DFT results

Formula, Space group, Theory, Formation energy [eV per atom]
rhombohedral K8H3Br4Cl, "R-3m, #166", r²SCAN+rVV10, -1.4
monoclinic BaSr3Ga intermetallic, "C2/m, #12", r2SCAN meta-GGA, -0.2
MgNb2Rh3, P4/mmm, r2SCAN meta-GGA, -0.5
LaGd3Cr4O12, Pm, r²SCAN+U, -3.2
rhombohedral Ag12Au6Al intermetallic, "R-3, #148", r2SCAN meta-GGA, -0.1
tetragonal SmMnSbO, "P4/nmm, #129", r2SCAN meta-GGA, -2.0
orthorhombic La2GeSi, "Pmc2_1, #26", r2SCAN meta-GGA, -0.9
triclinic barium magnesium fluoride (Ba6Mg11F34), "P-1, #2", r2SCAN meta-GGA, -4.0
orthorhombic Sc3Au9Zn2 intermetallic, "Immm, #71", r2SCAN meta-GGA, -0.5
tetragonal zirconium tantalum arsenide (ZrTaAs), "I4/mmm, #139", r2SCAN meta-GGA, -0.9
tetragonal CsIn3 intermetallic, "I-4m2, #119", r2SCAN meta-GGA, -0.3
monoclinic Sc2CrMn3 intermetallic, "C2, #5", r2SCAN meta-GGA, -0.1
orthorhombic molybdenum phosphide (Mo3P2), "Pnma, #62", r2SCAN meta-GGA, -0.5
K4AgMg3F12, Im-3m, r2SCAN meta-GGA, -3.2
orthorhombic La3MgCu3 intermetallic, "Cmcm, #63", r2SCAN meta-GGA, -0.1
La2IBr2, C2/m, r²SCAN+rVV10, -1.7
orthorhombic barium calcium indium nitride (BaCaInN), "Cmcm, #63", r²SCAN+rVV10, -0.8
monoclinic Mn3Ir intermetallic, "P2_1/m, #11", r2SCAN meta-GGA, -0.3
K2BaPaTe4, P2/m, r²SCAN+rVV10, -1.5
triclinic SbICl6, "P-1, #2", r²SCAN+rVV10, -0.7
tetragonal Nb2AuIn intermetallic, "I4/mmm, #139", r2SCAN meta-GGA, -0.2
Tl4CeS4, C2/m, r²SCAN+rVV10, -1.0
C4H10N4Si, P21, r²SCAN+rVV10, -0.1
orthorhombic cesium potassium indium chloride (Cs2KInCl5), "Cmc2_1, #36", r²SCAN+rVV10, -1.9
orthorhombic rubidium neptunium fluoride (Rb2NpF6), "Cmcm, #63", r2SCAN meta-GGA, -3.6
orthorhombic thallium ruthenium osmium oxide (TlRuOsO6), "Ima2, #46", r2SCAN meta-GGA, -1.1
monoclinic SrMg3Au intermetallic, "P2_1/m, #11", r2SCAN meta-GGA, -0.3
rhombohedral rubidium thallium iron chloride (Rb2TlFeCl6), "R-3m, #166", r²SCAN+U+rVV10, -1.6
monoclinic Ba2Pd2Bi intermetallic, "C2/c, #15", r²SCAN+rVV10, -0.8
orthorhombic Y3Pt2Au intermetallic, "Cmmm, #65", r2SCAN meta-GGA, -1.2
EuNiIn2, Cmcm, r2SCAN meta-GGA, -0.5
rhombohedral magnesium rhodium arsenide (Mg3Rh3As), "R-3m, #166", r2SCAN meta-GGA, -0.5